First-principles data

adsorbate-free W(110) against non-crystalline Si₃N₄ with 4.3 NH₂ and 4.3 NH per square nanometre, initial uptake of tricarbonyl(cycloheptatriene)molybdenum after the inhibitor acetic acid (100 Pa; a layer with a one-molecule gap in each cell wherever it stays), precursor pressure at the surface 10 Pa | transition-state theory on rev-vdW-DF2//r2SCAN+rVV10 (no better than guessing on published processes) (remark: this method missed its lab check on sticking probabilities; first steps on ideal surfaces, not a film's selectivity; one patch of a glass that a learned potential made; the slab has a lower form; this approach missed its lab check on selectivity; uptake on Si3N4 is rough; uptake on W(110) is rough) | log10[uptake rate on W(110) / uptake rate on Si₃N₄] at 150 °C: -9.3 | log10[uptake rate on W(110) / uptake rate on Si₃N₄] at 250 °C: -8.1 | log10[uptake rate on W(110) / uptake rate on Si₃N₄] at 350 °C: -7.2